DFT results

At the rev-vdW-DF2 level, the elementary step Al(CH₃CH(CH₂)CH₃)3Cl* → Al(CH₃CH(CH₂)CH₃)3* + Cl* over the Al–Ni-terminated (110) surface of NiAl shows a breaking Al-Cl bond distance at the TS of 4.03 Å, a magnitude of the imaginary vibrational wavenumber at the saddle point, slab kept rigid of 15 cm^-1, a net adsorbate charge at the transition state from Bader analysis of -0.88 e and a ZPE correction to Ea,fwd of -0.02 eV.